DFT results

Within r²SCAN-L, substitutional Lu (Lu_{Cr}) (14-fold site) in Cr (#223) (6.25% Lu) is found to have an electronic DOS in a window of about ±0.4 eV centered on the Fermi energy of 0.954 states/eV per atom.
Within LDA, a neutral Kr interstitial in Sr2Ga2Ge (C2/m) (30-atom cell) is found to have an electronic DOS in a window of about ±0.4 eV centered on the Fermi energy of 0.436 states/eV per atom.
MgMnSn4 (Fmmm) was studied in r²SCAN+rVV10, where its electronic DOS in a window of about ±0.4 eV centered on the Fermi energy equals 0.463 states/eV per atom and its largest on-site spin moment equals 3.624 μB.
Within r²SCAN+rVV10, a Fe-on-Ti substitution (Fe_{Ti}) in NiAs-type TiS (1 in 18) (remark: doubtful: the cells may be in different spin or electronic states, so their differences needn't come from the stated change) is found to have an electronic DOS in a window of about ±0.4 eV centered on the Fermi energy of 0.567 states/eV per atom and a M_tot per cell of 4.346 μB.
LaMoO4 (C2/c) was studied in HSE06, where its electronic DOS in a window of about ±0.4 eV centered on the Fermi energy equals 0.006 states/eV per atom and its largest on-site spin moment equals 0.545 μB.
Within OFR2, Cr3Sn (Pm-3n) is found to have an electronic DOS in a window of about ±0.4 eV centered on the Fermi energy of 0.958 states/eV per atom.
Within HSE06, a Rh-on-Cu substitution (Rh_{Cu}) in L12 AuCu3 (#221) (16.7% Rh) is found to have an electronic DOS in a window of about ±0.4 eV centered on the Fermi energy of 0.269 states/eV per atom.
Within GGA-PBEsol, a neutral vacancy on the Al sublattice (V_{Al}) (site 5 of 5) in Ti4CuAl5 (#156) (40-atom cell) is found to have an electronic DOS in a window of about ±0.4 eV centered on the Fermi energy of 0.793 states/eV per atom.
A neutral Ag-on-Al antisite defect (Ag_{Al}) (12-fold site) in YAg4Al8 (#12) (26-atom cell) was studied in GGA-PBEsol, where its electronic DOS in a window of about ±0.4 eV centered on the Fermi energy equals 0.275 states/eV per atom.
In substituting for Al (5-fold site) in Ti2CoCu3Al2 (Pm) (12.5% In) was studied in OFR2, where its electronic DOS in a window of about ±0.4 eV centered on the Fermi energy equals 0.678 states/eV per atom.
A vanadium-on-Nb substitution in Rb2NbCl6 (#225) (1 in 4) was studied in GGA-PBEsol, where its electronic DOS in a window of about ±0.4 eV centered on the Fermi energy equals 0.479 states/eV per atom, its DOS spin polarization near EF equals 73.40 %, its M_tot per cell equals 4 μB and its largest on-site spin moment equals 1.654 μB.
A neutral Mg-on-In antisite in MgIn2 (I4/mmm) (27-atom cell) was studied in LDA, where its electronic DOS in a window of about ±0.4 eV centered on the Fermi energy equals 0.424 states/eV per atom.
A neutral vacancy on the Sr sublattice (V_{Sr}) (13-fold site) in Sr2Au3Bi (#69) (36-atom cell) was studied in HSE06, where its electronic DOS in a window of about ±0.4 eV centered on the Fermi energy equals 0.195 states/eV per atom.
Within r²SCAN+SOC, a neutral vacancy on the Hf sublattice (V_{Hf}) (site 2 of 2) in Hf4ZnGaN2 (#187) (32-atom cell) is found to have an electronic DOS in a window of about ±0.4 eV centered on the Fermi energy of 0.355 states/eV per atom.
Within r²SCAN+SOC, a Ta-on-Rh substitution (Ta_{Rh}) in B2 RhIn (1 in 16) is found to have an electronic DOS in a window of about ±0.4 eV centered on the Fermi energy of 0.501 states/eV per atom.
Within r²SCAN, a neutral La interstitial in LaPd7 (Fm-3m) (32-atom cell) is found to have an electronic DOS in a window of about ±0.4 eV centered on the Fermi energy of 0.577 states/eV per atom.
CsNaHgF6 (#149) was studied in r²SCAN-L, where its electronic DOS in a window of about ±0.4 eV centered on the Fermi energy equals 0.621 states/eV per atom.
Within r²SCAN+D3(BJ), RuRh2Ga3 (#164) is found to have an electronic DOS in a window of about ±0.4 eV centered on the Fermi energy of 0.236 states/eV per atom.
Within r²SCAN, the neutral Fe self-interstitial (Fe_{i}) in YFePdSi2 (#119) (25-atom cell) is found to have an electronic DOS in a window of about ±0.4 eV centered on the Fermi energy of 0.527 states/eV per atom.
A Co-on-Fe substitution (Co_{Fe}) (site 4 of 5) in Fe7Pt3Ni2 (#10) (1 in 14) was studied in HSE06, where its electronic DOS in a window of about ±0.4 eV centered on the Fermi energy equals 0.265 states/eV per atom, its DOS spin polarization near EF equals -38.26 % and its largest on-site spin moment equals 3.479 μB.
S substituting for Se (site 1 of 2) in Sc8C3Se4O (R-3m) (1 in 8) was studied in r²SCAN, where its electronic DOS in a window of about ±0.4 eV centered on the Fermi energy equals 0.279 states/eV per atom.
Within GGA-PBEsol, NbRu2Pt (P4/mmm) is found to have an electronic DOS in a window of about ±0.4 eV centered on the Fermi energy of 0.772 states/eV per atom.
Within r²SCAN-L, a Cu-on-Ru substitution (Cu_{Ru}) in CaRu2BGe2 (#123) (1 in 8) is found to have an electronic DOS in a window of about ±0.4 eV centered on the Fermi energy of 0.370 states/eV per atom.
Sr2Rh4CuSb3 (#21) was studied in HSE06, where its electronic DOS in a window of about ±0.4 eV centered on the Fermi energy equals 0.443 states/eV per atom.